Calculations on an N atom (in a molecule with no bond to the surface; bonded to H and 2 C) of intact adsorbed imidazole on amorphous SiO2 surface at a coverage of 4.1 OH per nm² (coverage 0.69 per nm²) with r²SCAN ΔSCF on r²SCAN+rVV10 geometries (remark: not checked against measurements; one small patch, and a learned potential made the glass; the surface is metastable, as it has a lower form) yield a core-level N 1s binding-energy shift (relative to N bonded to H and 2 C in gaseous imidazole) of -0.25 eV, an initial-state part of the N 1s shift (relative to N bonded to H and 2 C in gaseous imidazole) of 0.56 eV and a final-state (screening) part of the N 1s shift (relative to N bonded to H and 2 C in gaseous imidazole) of -0.81 eV.
Calculations on an N atom (bonded to H, C and N, and to Ru of the surface) of intact adsorbed benzotriazole on clean Ru(0001) (coverage 0.99 per nm²) with PBEsol ΔSCF on r²SCAN+rVV10 geometries (remark: not checked against measurements) yield a core-level N 1s binding-energy shift (relative to N bonded to H, C and N in gaseous benzotriazole, after adding the adsorbate-free surface's work function) of -1.29 eV.
Calculations on Sc substituting for Si (Sc(Si)) in beta-trisilicon tetranitride (charge -1, atom: N with 2 Si at 1.66 to 1.67 Å and 1 Sc at 1.99 Å, 2.0 Å from the defect) with HSE06 ΔSCF on r²SCAN geometries (remark: such values missed their lab check) yield a ΔE_B(N 1s) relative to the same site in the perfect lattice of -1.90 eV and a N 1s core-level binding energy shift relative to the average over N sites in the perfect crystal of -1.80 eV.
Calculations on an N atom (in C11H24HfN3; bonded to 2 C and Hf; one of 2 alike) of reacted HfCp(NMe2)3 (split into C9H17HfN2 (on O) and C2H7N (with H from the slab, with no bond to the surface)) on amorphous HfO2 with 6.7 OH per nm² (coverage 0.84 per nm²) with HSE06 ΔSCF on r²SCAN+rVV10 geometries (remark: not checked against measurements; one small patch, and a learned potential made the glass; other products may be lower) yield a nitrogen 1s binding energy relative to that of N bonded to 2 C and one Hf in cyclopentadienyl tris(dimethylamino)hafnium vapour of -1.59 eV.
With PBEsol ΔSCF on r²SCAN geometries, we obtain for the complex formed by a substitutional As atom and interstitial N (As(Si)–N(i)) in c-elemental silicon (charge 0, atom: N with 3 Si at 1.71 to 1.80 Å, part of the defect) (remark: such values missed their lab check; one k-point can split like atoms by about 0.3 eV) a N 1s core-level binding energy shift relative to substitutional N on the Si site in charge state -1 of -0.52 eV.
Calculations on an N atom (bonded to 1 N at 1.55 Å and 3 Si at 1.80 to 1.91 Å; 1.5 Å from the defect's centre; 6.3 Å into the amorphous Si3N4 from the interface) at an N dangling bond (backed by two Si) (charge +1; 5.3 Å into the amorphous Si3N4 from the interface) in a stack of SiO2/Si3N4 (model 2) with PBEsol ΔSCF on HSE06 geometries (remark: atoms' shifts narrowly missed their lab check; one small model of the interface) yield an E_B − ⟨E_B⟩ for N 1s (average taken inside the amorphous Si3N4 without the defect) of 2.90 eV, a N 1s initial-state shift with respect to the average binding energy in the interior of the amorphous Si3N4 without the defect of 3.23 eV and a final-state contribution to the N 1s core-level shift relative to the mean line inside defect-free amorphous Si3N4 of -0.33 eV.
Calculations on the complex formed by Al substituting for Ga and interstitial F (Al(Ga)–F(i)) in wurtzite gallium mononitride (space group P6_3mc, No. 186) (charge -1, atom: N with 3 Ga at 1.91 to 2.01 Å, 1 Al at 1.96 Å and 1 F at 2.36 Å, 2.0 Å from the defect) with r²SCAN ΔSCF (remark: such values missed their lab check) yield a N 1s core-level shift (CLS) referenced to the ideal bulk crystal of -0.89 eV, an initial-state contribution to the N 1s core-level shift relative to the perfect crystal of -1.04 eV and a screening contribution to the N 1s binding-energy shift with respect to the pristine crystal of 0.15 eV.
Calculations on the complex formed by the N self-interstitial and the N self-interstitial (N(i)–N(i)) in wurtzite aluminium nitride (space group P6_3mc, No. 186) (charge -2, atom: N with 1 N at 1.52 Å and 4 Al at 1.77 to 2.11 Å, part of the defect) with HSE06 ΔSCF on r²SCAN geometries (remark: such values missed their lab check) yield a N 1s core-level shift (CLS) referenced to the ideal bulk crystal of -1.16 eV.